Calculated properties

Formula; Space group; Case; Theory; Remark; Result
monoclinic Ge1 Hf1 O4; No. 15; hafnium-site bismuth, 1 in 4; DD-PBE0; doubtful; "total spin magnetic moment of the cell 0.500 μ_B; maximum atom-resolved spin moment 0.118 μ_B"
Sc2Hf2Co3; R-3m; (0001) surface, 14.0 Å film; r2SCAN meta-GGA; -; "mean nearest-neighbour distance 2.571 angstrom; geometric slab thickness excluding atomic radii 12.15 angstrom; minimum interatomic distance 2.496 angstrom"
tetragonal Ag4 Rh1 Sc5; No. 123; (101) slab, 13.0 Å film; MACE-MPA-0 (machine-learned potential); -; specific surface energy 1.22 J m-2
rhombohedral Ge4 S1 Se4 Sn1; No. 160; (11-20) slab, 3.9 Å film; r2SCAN meta-GGA; -; conduction band minimum below the vacuum level 3.80 eV
F1 Ga1 S1; -; gallium-site germanium in a sheet, 1 in 12; r2SCAN meta-GGA; -; "cell parameter a 3.631 angstrom; unit-cell edge length b 5.141 angstrom; out-of-plane distance between the outermost atoms 4.293 angstrom; average distance from the impurity site to its closest neighbour 1.751 angstrom; per-atom area change ΔA/A_0 1.513 %"
MgZrGa2; P4/mmm; Zn substituting for Ga, 1 in 16; r2SCAN meta-GGA; -; "cell parameter a 4.220 angstrom; lattice parameter c 4.001 angstrom; average distance from the dopant site to its 12 nearest neighbors 2.921 angstrom; volume change per atom -0.071 %"
monoclinic Ag2 Ga1 Zn8; No. 12; (100) slab, 6.7 Å film; N12; -; work function φ 4.06 eV
monoclinic Ni1 Pt1 Sb4; No. 10; neutral nickel vacancy, 24-atom cell, from the pure elements; BLYP; doubtful: it includes the strain energy of another functional's geometry; E_f 1.15 eV
RbNaTeBr6; P312; (11-20) surface, 14.7 Å film; r2SCAN meta-GGA; -; calculated energy gap 1.56 eV
monoclinic Se4 Ti1 Zr1; No. 10; titanium-site sodium, 25% Na; HSE06 hybrid DFT; -; average DOS within approximately ±0.4 eV of the Fermi level 0.349 states/eV per atom
Sc3In3AlN7; R3m; -; HSE06 hybrid DFT; -; "calculated widest DOS gap near the Fermi level E_F 2.245 eV; calculated electronic gap between occupied and empty levels 2.245 eV"
CaIr2Ge2; I4/mmm; -; TM; -; average DOS within approximately ±0.4 eV of the Fermi level 0.303 states/eV per atom
tetragonal Al1 Au1 Ca1; No. 129; -; PET-OMAD-S (machine-learned potential); -; lowest optical phonon frequency at Γ (imaginary shown as negative) 71.78 cm^-1
TaW5Mo2; I4/mmm; neutral Mo vacancy, 32-atom cell; r2SCAN meta-GGA; -; "average outward movement of the atoms coordinating the defect site -0.021 angstrom; maximum host-atom displacement Δr_max 0.027 angstrom"
cubic Al1 Co2 Si1; No. 225; (110) slab, 5.9 Å film; HSE06 hybrid DFT; doubtful: it includes the strain energy of another functional's geometry; specific surface energy 2.06 J m-2
monoclinic Bi2 O2 S3 Sr2; No. 12; -; MACE-MPA-0 (machine-learned potential); without LO-TO splitting; highest Γ-point phonon frequency 577 cm^-1